Computed values

Formula & System & Functional & Remark & Result \\
\hline
the reaction Ir(CH2CHCH2)(CO)3* → Ir(CH2CCH2)(CO)3* + H* on Ir(211) & - & harmonic transition-state theory on rev-vdW-DF2 & this method missed its lab check on barriers; it probably has a faster way to split & log10 of the forward rate constant in s⁻¹ at 200 °C 13.0; log10 of the forward rate constant in s⁻¹ at 300 °C 13.1; log10 of the forward rate constant in s⁻¹ at 400 °C 13.1; lg(k_rev/s⁻¹) at 300 °C, site-normalised, unit coverages 2.2; log₁₀ of the surface reaction probability per collision from the gas phase at 300 °C 0.0 \\
HF on GaN(0001) with the top Ga atoms 75% NH2- and 25% NH3-covered & molecularly adsorbed at 0.95 per nm² & rev-vdW-DF2//r2SCAN+rVV10 & not checked against measurements; the slab has an unscreened polarization field; at best metastable, as a reacted form is lower in r2SCAN+rVV10 & ΔE_ads (negative means binding) -0.45 eV \\
Fe-doped polar orthorhombic HfO2 (Pca2₁) with Fe on 18.8% of cation sites and charge-compensating vacancies on 4.69% of O sites & zero external stress, random alloy modelled by one Hf26Fe6O61 SQS & DFT (LDA) & not checked against measurements & lattice parameter a 5.133 Å; lattice parameter b 4.958 Å; c-axis length 4.984 Å \\
symmetric tilt boundary on the (11-25) plane of hcp titanium, rotation axis [1-100] & - & r2SCAN + Landauer transport & this method missed its lab check; a lower structure may exist; may depend on the cell's size; its magnetic state is unsure & RA_↑ 8.22 fΩ m²; spin-down specific resistance 7.48 fΩ m² \\
Al/Rh-terminated RhAl(110) with adsorbed RhCl3 & - & optB88-vdW//rev-vdW-DF2 & the same calculation in rev-vdW-DF2 missed its lab check on binding energies; some starts fell apart, so it may be short-lived & harmonic-oscillator adsorption free energy at 10 Pa, 200 °C -3.19 eV; harmonic-oscillator adsorption free energy at 10 Pa, 300 °C -2.92 eV; harmonic-oscillator adsorption free energy at 10 Pa, 400 °C -2.64 eV \\
Al_Hf–V_O pair at the 180° domain wall lying in the (110) plane of the polar o-phase (Pca2₁) of Hf0.5Zr0.5O2 & with the tetragonal pattern reversed and the polar layers in register, cations ordered in planes that alternate along c, charge +1, defect at (0, 0, 0) and (0.25, -0.25, 0.25) of the non-polar parent's cell, 3-fold O site, one defect per 74 Å² of wall, wall moving with oxygen crossing the cation plane & r2SCAN+rVV10 & not checked against measurements; depends on the cell's width; an upper bound; uncorrected for its images' field, which can attract the wall & barrier to the wall stepping through the defect in the more favorable direction 0.274 eV; migration barrier for the domain-wall step through the defect, harder direction 0.800 eV; overall migration barrier of the domain wall past the defect in the easier direction 0.872 eV; largest overall uphill energy for the domain wall to get past the defect, harder of the two directions 0.872 eV \\
amorphous In-Ga-Zn-O (In:Ga:Zn = 3:1:2) & O atom (neighbours Zn at 1.92 Å (which has 4 O), Zn at 1.92 Å (4 O), In at 2.13 Å (6 O); 2.59 Å from the defect) with the most spin in its sphere at interstitial H (charge 0; as H on metal; nearest metals Zn at 1.7 Å, Zn at 1.8 Å, Zn at 3.0 Å, In at 3.6 Å and In at 3.7 Å) & HSE06 on r2SCAN geometries & a learned potential made the glass; the structure isn't a minimum in HSE06; this form is never the stable one in HSE06 & s-orbital spin population in the atom's PAW sphere 0.005 electrons; p component of the local spin magnetization in the PAW sphere 0.216 electrons \\
gaseous HfCp2Me & name: bis(cyclopentadienyl)(methyl)hafnium & B2GP-PLYP-D3(BJ)//ωB97X-D3(BJ) & not checked against measurements & IP_vert 5.58 eV; adiabatic ionisation energy 5.56 eV \\
gas-phase dissociation Hf(OMe)4(NCMe)⁻ → Hf(OMe)3(NCMe)⁻ + OCH3 & NCMe: acetonitrile & ωB97M-V//ωB97X-D3(BJ) & not checked against measurements & dissociation energy D_0 3.98 eV \\
aluminum substituted on the hafnium site at the 180° domain wall on (100) in ferroelectric Pca2_1 HfO2 & tetragonal mode preserved across the wall, polar layers in registry, charge state -1, defect at (0.5, 0, 0.5) in the nonpolar parent cell, one defect per 51 Å² of wall & r2SCAN on r2SCAN+rVV10 geometries & not checked against measurements; uncorrected for its images' field, which can attract the wall & absolute domain-to-domain energy difference of the defect 0.003 eV \\
gaseous RuCl2(OH) & name: dichloro(hydroxo)ruthenium & ωB97M-V//ωB97X-D3(BJ) & a ground state's spin is unsure & doublet–quartet electronic energy gap (E_D − E_Q) 0.11 eV \\
perovskite SrHfO3 with 1 Al for Hf and 1 interstitial H in 8 formula units & lowest arrangement found, stress-free, space group P1 & r2SCAN+rVV10 & not checked against measurements & mean strontium–ligand distance 2.699 Å; shortest Sr bond length 2.509 Å; effective CN of Sr atoms 8.8; maximum displacement of strontium atoms from their ideal sites 0.37 Å; mean hafnium–ligand distance 2.072 Å; shortest Hf bond length 2.014 Å \\